Formula & Case & Method & Remark & Result \\
\hline
diamond cubic silicon & Pt–Te complex (Pt$_{\mathrm{Si}}$–Te$_{\mathrm{Si}}$), charge +1, spin 1/2, about Cs symmetry, nucleus: Si with 4 Si at 2.34 to 2.36 Å, 5.92 Å from the atom with the most spin & r²SCAN on HSE06 geometries & rough, as it's sensitive to the k-mesh; the isotropic part lacks core polarization & isotropic hyperfine constant a(²⁹Si) -11.5 MHz; anisotropic ²⁹Si hyperfine constant b (A∥ = a + 2b) -2.38 MHz \\
amorphous SiO$_{2}$ sandwiched between TaN(001) electrodes with 4.0 additional O atoms/nm² & added N atom (bonded to 1 Si at 1.69 Å and 1 Ta at 1.78 Å with an angle of 129°; 2.0 Å into the amorphous SiO2 from the electrode's outer plane) at interstitial N (2.0 Å into the amorphous SiO2 from the electrode's outer plane) in a stack & PBEsol ΔSCF on r²SCAN geometries & atoms' shifts narrowly missed their lab check; one small model of the interface; atoms move off their sites & N 1s core-electron binding energy (CEBE) from the Fermi level, with one-line calibration to experiment 396.20 eV; ΔBE of N 1s (reference: mean line inside the electrode, defect absent) -2.12 eV; initial-state (IS) core-level shift ΔE$_{IS}$ of N 1s, with the mean binding energy inside the electrode of the defect-free system taken as zero -2.58 eV; final-state contribution to the N 1s core-level shift relative to the mean line inside the electrode without the defect 0.46 eV \\